First-principles data

Crystal & Symmetry & Case & Theory & Result \\
\hline
CuAlS2 & P-4m2 & bands: hse06, direction: fastest, kelvin: 300, field: 100, length: 50 & ensemble Monte Carlo (on r2SCAN's valleys corrected by HSE06) & electron mobility parallel to the electric field (Monte Carlo) 600 cm² V⁻¹ s⁻¹ \\
AgGaSnSiP$_4$ & Pc, no. 7 & - & DFT (r2SCAN) & theoretical energy gap 1.03 eV \\
Cs3In13As10 & R3m & temperature: 600, bands: hse06, carriers: holes, doping: 19 & strained cells' stresses (r2SCAN+rVV10) & P-wave modulus M as provided to AMSET 81 GPa \\
Ge$_2$Te$_3$ & P-31m, no. 162 & - & Eliashberg theory (on r2SCAN's linear response, with PBEsol's spin-orbit correction) & linear specific heat coefficient γ$_{el}$ (r2SCAN, incl. any SOC correction) 9.90 mJ/(mol K²); anisotropic Eliashberg T$_c$ (r2SCAN, with any spin-orbit correction) 1.7 K; electron-phonon coupling strength 0.61; isotropic Eliashberg T$_c$ 1.5 K; clean-limit λ$_L$ (r2SCAN, SOC-corrected where applicable) 107 nm; ξ$_0$ (clean limit, r2SCAN + any SOC correction) 197 nm \\
K$_2$CdGeSe$_4$ & Pca2$_1$, no. 29 & - & r2SCAN+rVV10 & theoretical density 4.09 g/cm^3; energy relative to competing phases 38 meV/atom; E$_{coh}$ per atom 3.18 eV atom⁻¹ \\
Mg2TiGeO6 & R3 & - & DFT (r2SCAN) & enthalpy of formation -2.77 eV atom⁻¹ \\
BeWO4 & I41/amd & temperature: 300 & r2SCAN+U & phonon thermal conductivity κ$_{ph}$ in the direction where it is highest, from the Boltzmann equation with r2SCAN+U at 300 K 24.27 W m-1 K-1; average κ$_L$ at 300 K without isotope scattering (r2SCAN+U, phonon BTE) 23.07 W m-1 K-1; relative weight of four-phonon processes in the scattering of heat-conducting phonons at 300 K (r2SCAN+U Boltzmann transport) 2.0 %; thermal-conductivity-weighted median phonon mean free path Λ$_{50}$ at 300 K (Boltzmann transport, r2SCAN with Hubbard U) 89.8 nm; lattice thermal conductivity along the a axis at 300 K from the Boltzmann transport equation with r2SCAN+U 24.27 W m-1 K-1; r2SCAN+U phonon thermal conductivity in the b direction at 300 K from the Boltzmann transport equation 24.27 W m-1 K-1 \\
UWO$_6$ & R-3, no. 148 & - & r2SCANh & high-frequency dielectric constant ε$_∞$ 5.94; frequency of the lowest-lying optic mode at the zone centre 71 1/cm; highest zone-centre vibrational frequency including the LO shift 981 1/cm; largest principal value of Z*(W) 11.43 e; largest principal refractive index 2.47 \\
Y$_3$Te$_4$ & Pm-3m, no. 221 & - & r2SCAN+rVV10 & theoretical density 5.68 g/cm^3; energy relative to competing phases 105 meV/atom; E$_{coh}$ per atom 4.87 eV atom⁻¹; electronic DOS g(E$_F$) 0.23 per eV per atom \\
Al$_3$AsS$_3$ & Cm, no. 8 & - & r2SCAN+rVV10 & V/N 22.1 Å3/atom \\
GeSi2N2 & Cmc21 & - & DFT (r2SCAN) & incompressibility 101 GPa \\
TaO(AsO4) & Cc & - & DFT (r2SCAN) & hydrostatic charge constant (d$_h$) 6.7 pC/N; maximum shear-mode piezoelectric charge coefficient 51.1 pC/N; k²_max (thickness-shear mode) 26.2 % \\
CsSn$_3$As$_3$ & Pnma, no. 62 & - & hybrid DFT (HSE06) & V/N 33.2 Å3/atom \\
Rb$_2$I$_3$O$_8$(IO$_3$) & P6$_3$, no. 173 & - & HSEsol & enthalpy of formation -0.63 eV atom⁻¹ \\
Na$_3$Bi$_4$O$_4$Cl$_7$ & I4/mmm, no. 139 & wavelength: 248, thickness: 2000, diameter: 80, bias: 5, gap: HSE06, bands: semilocal & HSE06, with r2SCAN's spin-orbit correction & theoretical bandgap of the photodiode absorber 2.81 eV \\
NiSc$_2$RuTe$_2$ & I-42d, no. 122 & - & r2SCAN+rVV10 & net spin moment 0.00 μB per atom \\
LiSi$_3$B$_2$ & Cm, no. 8 & - & DFT (r2SCAN) & incompressibility 112 GPa \\
CaAuSi$_3$ & I4mm, no. 107 & - & DFT (r2SCAN) & shear modulus of elasticity 35 GPa; Young's modulus 94 GPa \\
NiZnAl$_4$ & P4/mcc, no. 124 & spin-orbit: if heavy & DFT (r2SCAN) & electron-phonon resistivity at 300 K along the direction of highest conductivity 8.04 μΩ-cm; ratio of the resistivity along the least conductive direction to that along the most conductive 1.20; electrical resistivity due to phonon scattering at 77 K in the Ziman approximation, using r2SCAN with any correction for spin-orbit interaction 1.24 μΩ-cm; d ln ρ$_e$-ph/dT at T = 300 K (r2SCAN, SOC-corrected where applicable) 0.374 % per K; τ$_{Drude}$ (300 K, r2SCAN, SOC-corrected where applicable) 10.2 fs; plasma frequency (r2SCAN, with any SOC correction) 7.52 eV \\
SnH$_2$F$_2$ & Im-3m, no. 229 & - & r2SCAN+rVV10 & theoretical density 2.58 g/cm^3; energy relative to competing phases 196 meV/atom; E$_{coh}$ per atom 3.24 eV atom⁻¹ \\
Hf4Ni4Ga2SbAs & I-42m & - & DFT (r2SCAN) & V/N 17.1 Å3/atom \\
SrPbDyTaO$_6$ & P2$_1$/c, no. 14 & temperature: 300 & hybrid DFT (HSE06) & phonon thermal conductivity in the direction of highest conductivity at 300 K from HSE06 Boltzmann transport calculations 1.51 W m-1 K-1; average isotopically pure lattice thermal conductivity at 300 K (BTE, HSE06) 1.39 W m-1 K-1; fraction of the scattering of heat-carrying phonons arising from four-phonon (4ph) processes in an HSE06 Boltzmann transport calculation at 300 K 10.6 %; cutoff MFP giving half of the total lattice thermal conductivity at 300 K by the BTE with the HSE06 hybrid functional 14.6 nm; lattice thermal conductivity along the a axis at 300 K from the Boltzmann transport equation with HSE06 1.36 W m-1 K-1; κ$_{lat}$ along the b axis at 300 K from the phonon Boltzmann equation in HSE06 1.36 W m-1 K-1 \\
AcHO & Pnma, no. 62 & - & Boltzmann equation in r2SCAN & Wigner coherence term as a fraction of the total lattice thermal conductivity at 300 K (r2SCAN, Boltzmann transport) 1.95 %; ratio of largest to smallest principal lattice thermal conductivity at 300 K from the phonon Boltzmann equation at the r²SCAN level 1.56; lowest directional κ$_L$ at 300 K (r2SCAN, phonon BTE) 6.39 W m-1 K-1; average relative linewidth ⟨Γ/ω⟩ at 300 K from the r2SCAN phonon Boltzmann equation 1.72 %; directionally averaged lattice contribution to the thermal conductivity at 300 K (DFT, r2SCAN) 8.5 W m-1 K-1 \\
Al2SiSeS4 & Imm2 & - & DFT (r2SCAN) & net spin moment 0.00 μB per atom \\
CsCuSiS$_4$ & I4/mcm, no. 140 & - & DFT (r2SCAN) & shear modulus of elasticity 5 GPa; Young's modulus 13 GPa \\
MoRuB$_4$ (012) surface & Pmmn, no. 59 & - & DFT (r2SCAN) & workfunction 4.87 eV \\
cubic perovskite KBiO$_3$ & - & - & DFT (r2SCAN) & theoretical density 6.66 g/cm^3; energy relative to competing phases 74 meV/atom; E$_{coh}$ per atom 3.55 eV atom⁻¹; electronic DOS g(E$_F$) 0.40 per eV per atom \\
ScTiAu$_4$ & P4/mmm, no. 123 & - & DFT (r2SCAN) & theoretical density 13.89 g/cm^3; energy relative to competing phases 6 meV/atom; E$_{coh}$ per atom 4.41 eV atom⁻¹; electronic DOS g(E$_F$) 0.34 per eV per atom \\
CaZn$_2$N$_2$ (01-11) surface & P-3m1, no. 164 & - & DFT (r2SCAN) & γ$_{surf}$ 0.94 J/m2 \\
Bi2Sb & Imma & (010) surface & r2SCAN+rVV10 & γ$_{surf}$ 0.36 J/m2 \\
PON & Cc & (100) surface & DFT (r2SCAN) & γ$_{surf}$ 1.30 J/m2 \\
HfTaZnGa$_4$Ge & P2, no. 3 & spin-orbit: if heavy & the Boltzmann equation for a metal (r2SCAN, scaled by Ziman's formula, with PBEsol's spin-orbit correction) & electrical resistivity due to phonon scattering at 77 K in the Ziman approximation, using r2SCAN with any correction for spin-orbit interaction 2.88 μΩ-cm \\